GeO16Si6Sn (space group C2/m) by SevenNet-0+D3(BJ) (machine-learned potential) => VRH shear modulus G 161.0 GPa, VRH Young's modulus 402.6 GPa, highest Gamma-point phonon wavenumber of the calculated cell 921.5 cm^-1, ΔE_mix vs. C2/m SnSi3O8 and C2/m GeSi3O8 14.80 meV per atom, νH 0.250, speed of sound (longitudinal, polycrystalline) 9.897 km s⁻¹